DFT results

Within DFT-PBEsol, orthorhombic ytterbium(II) hydride (+2% [100] uniaxial strain, lateral dimensions fixed) (remark: doubtful) is found to have a longest distance from Yb to its first shell of neighbours of 2.510 Å.